compound; case; method; remark; result
cyclo[C(CHCH3)CHCHCHCH] adsorbed on Ir(211); -; rev-vdW-DF2; this method missed its lab check; "adsorption energy (negative values indicate binding) -3.97 eV; ΔE_form (ref. CH4(g) and H2(g)) 4.31 eV"
Mo(NtBu)2(NMe2)2 adsorbed on 4H-SiC(0001), with one OH on each top Si atom; coverage 0.56 per nm², intact; HSE06-D3//r2SCAN+rVV10; "not checked against measurements; an idealized termination"; E_ads (negative for stable adsorption) -0.86 eV
atomic F adsorbed on Si/Ti-terminated Ti5Si3(0001); -; RPBE//rev-vdW-DF2; "the same calculation in rev-vdW-DF2 missed its lab check; its magnetic state may differ from rev-vdW-DF2's; the program warned about an electronic state"; "adsorption energy (negative values indicate binding) -5.81 eV; ΔE_form (ref. HF(g) and H2(g)) -2.13 eV"
MoH2Cp2 adsorbed on Si-terminated tetragonal MoSi2(112) precovered with 15.7 Si per nm²; 1.65 nm² of surface per periodic cell; r2SCAN+rVV10//rev-vdW-DF2; "the same calculation in rev-vdW-DF2 missed its lab check on clean surfaces; the surface itself rearranges; the layer rearranges into a lower form than its reference; an adsorbed state may be short-lived; the search may have missed a lower arrangement of the layer; the layer is metastable"; adsorption energy (negative values indicate binding) -2.05 eV
HCl adsorbed on the hydroxylated (110) surface of rutile SnO2 carrying 4.7 terminal and 4.7 bridging OH per nm²; non-dissociative adsorption, θ = 0.78 nm⁻²; RPA@PBEsol//r2SCAN+rVV10; "not checked against measurements; depends on the slab's thickness; at best metastable, as a reacted form is lower in r2SCAN+rVV10"; E_ads (negative for stable adsorption) -0.26 eV
tricarbonyl(2,3-dimethylbutadiene)ruthenium adsorbed on diamond(100)-(2×1), with one H on each dimer atom; non-dissociative adsorption, θ = 0.99 nm⁻²; rev-vdW-DF2//r2SCAN+rVV10; not checked against measurements; E_ads (negative for stable adsorption) -0.47 eV
MgCp2 adsorbed on Si(111), with one H on each top Si atom; coverage 0.87 per nm², intact; ωB97M-V//r2SCAN+rVV10; not checked against measurements; E_ads (negative for stable adsorption) -0.45 eV
NH3 adsorbed on bare monoclinic HfO2(-111); coverage 0.76 per nm², intact; RPA+rSE@PBEsol//r2SCAN+rVV10; not checked against measurements; E_ads (negative for stable adsorption) -1.43 eV
BuNH2 adsorbed on bare Cu(111); non-dissociative adsorption, θ = 1.14 nm⁻²; rev-vdW-DF2; the same calculation in r2SCAN+rVV10 missed its lab check; E_ads (negative for stable adsorption) -1.02 eV
ZnCl2 on an amorphous InGaZnO4 film surface with [OH] = 6.9 nm⁻²; non-dissociative adsorption, θ = 0.86 nm⁻²; rev-vdW-DF2//r2SCAN+rVV10; "not checked against measurements; one small patch, and a learned potential made the glass; the surface is metastable, as it has a lower form; a bond of the surface opens"; E_ads (negative for stable adsorption) -1.78 eV
CoCp(CO)2 adsorbed on a free monolayer of MoS2; non-dissociative adsorption, θ = 0.72 nm⁻²; HSE06-D3//r2SCAN+rVV10; not checked against measurements; E_ads (negative for stable adsorption) -0.72 eV
Al(C2H5)F2 adsorbate on the Al/Ir-terminated IrAl(110) facet; -; RPBE//rev-vdW-DF2; the same calculation in rev-vdW-DF2 missed its lab check; "adsorption energy (negative values indicate binding) -1.27 eV; formation energy relative to Al(s), CH4(g), HF(g) and H2(g) -2.21 eV"